Simulation summary

We ran HISS on Vac_O^{0} (site 2 of 2) in tetragonal BaTa5O8 (space group P4/m, no. 83) (28-atom cell) and found that its density of states within about 0.4 eV of the Fermi level is 0.125 states/eV per atom.
We ran AM05 on cubic LaYAl2 (space group Fm-3m, no. 225) and found that its density of states within about 0.4 eV of the Fermi level is 0.468 states/eV per atom.
We ran DFT (PBEsol) on tetragonal NiCu2Si (space group I-4m2, no. 119) and found that its density of states within about 0.4 eV of the Fermi level is 0.425 states/eV per atom.
When orthorhombic Mg5In6Al (space group Immm, no. 71) is calculated with hybrid DFT (HSE06), the density of states within about 0.4 eV of the Fermi level is 0.360 states/eV per atom.
When Mg substituting for Sr in BaSrPtZn (space group R3m) (1 in 7) is calculated with hybrid DFT (HSE06), the density of states within about 0.4 eV of the Fermi level is 0.572 states/eV per atom.
When orthorhombic Sr2Ag4SbAs3 (space group C222, no. 21) is calculated with HISS, the density of states within about 0.4 eV of the Fermi level is 0.184 states/eV per atom.
When B_i^{0} in monoclinic Sc5Ir6Sn (space group C2/m, no. 12) (24-atom cell) is calculated with DFT (r2SCAN), the density of states within about 0.4 eV of the Fermi level is 0.318 states/eV per atom.
When B1 scandium monoselenide is calculated with DFT (PBEsol), the density of states within about 0.4 eV of the Fermi level is 0.617 states/eV per atom.
When MnCo5Ge3 (space group P63/mcm) is calculated with BEEF-vdW (remark: not the ground state), the density of states within about 0.4 eV of the Fermi level is 1.080 states/eV per atom, the spin polarisation near the Fermi level is -30.14 % and the largest spin moment on one atom is 2.659 μB.
When Vac_Ru^{0} in hexagonal Zr2RuGa3 (space group P63/mmc, no. 194) (36-atom cell) is calculated with r²SCAN+SOC, the density of states within about 0.4 eV of the Fermi level is 0.685 states/eV per atom.
We ran r²SCAN+SOC on Ca_La in tetragonal La4AgGa (space group P4/mcc, no. 124) (1 in 16) and found that its density of states within about 0.4 eV of the Fermi level is 1.171 states/eV per atom.
When hexagonal TaMo3S6Se2 (space group P-6m2, no. 187) is calculated with optB86b-vdW, the density of states within about 0.4 eV of the Fermi level is 0.211 states/eV per atom.
When TaW5Pt2 (space group P-4m2) is calculated with DFT (PBEsol), the density of states within about 0.4 eV of the Fermi level is 0.942 states/eV per atom and the energy of mixing from W3Pt and Ta3Pt in the Pm-3n structure is -1.009 meV/atom.
We ran vdW-DF2 on Hf_Zr (13-fold site) in monoclinic Co2Zr3Si4 (space group C2/m, no. 12) (1 in 9) and found that its density of states within about 0.4 eV of the Fermi level is 0.647 states/eV per atom.
We ran hybrid DFT (HSE06) on MgLa5Sc2 (space group I4mm) (remark: doubtful: it relaxed to a cell whose proportions differ from the given one's by over 8%) and found that its density of states within about 0.4 eV of the Fermi level is 0.923 states/eV per atom.
When tetragonal Ti2MnPt2PdAl2 (space group P-4m2, no. 115) is calculated with rev-vdW-DF2, the density of states within about 0.4 eV of the Fermi level is 0.531 states/eV per atom.
We ran optB86b-vdW on Mg substituting for Sn in Ti4C2GeSn (space group P-6m2) (1 in 4) and found that its density of states within about 0.4 eV of the Fermi level is 0.430 states/eV per atom.
We ran GAM on Ti_Sn in δ-AuSn (space group P63/mmc, no. 194) (6.25% Ti) and found that its density of states within about 0.4 eV of the Fermi level is 0.545 states/eV per atom, its net spin moment of the cell is 0.001 μB and its largest spin moment on one atom is 0.000 μB.
When Nb_Pd in δ-Pd2Al3 (space group P-3m1, no. 164) (1 in 18) is calculated with rMS-RPBEl, the density of states within about 0.4 eV of the Fermi level is 0.323 states/eV per atom.
When Sn_Nb in cubic Laves phase NbCr2 (1 in 8) is calculated with LDA (VWN), the density of states within about 0.4 eV of the Fermi level is 1.002 states/eV per atom.
When Sc6Rh5Ge (space group Immm) is calculated with DFT (LDA), the density of states within about 0.4 eV of the Fermi level is 0.512 states/eV per atom.
We ran DFT (r2SCAN) on Sc_Mg in AlB2-type magnesium diboride (space group P6/mmm, no. 191) (1 in 24) and found that its density of states within about 0.4 eV of the Fermi level is 0.208 states/eV per atom.
We ran DFT (LDA) on Nb3WNi4Ge4 (space group Pm) and found that its density of states within about 0.4 eV of the Fermi level is 0.578 states/eV per atom.
When wolfram is calculated with MS2, the density of states within about 0.4 eV of the Fermi level is 0.469 states/eV per atom.